First-principles data

Sc substituting for Al at the Σ11 (113)[1-10] symmetric tilt grain boundary in L12 Al3Sc, 0.9 solute atoms/nm²
functional: r²SCAN
closest Sc-Al approach: 2.90 Å
minimum Sc-Sc distance: 3.06 Å
Bader charge on the scandium solute: 1.29 e
increase in normal expansion over the pure, solute-free grain boundary: 0.05 Å